Sr4Se3 [C2/m] by HSE06 → mean density of states in a window of roughly ±0.4 eV centred on EF 0.173 states/eV per atom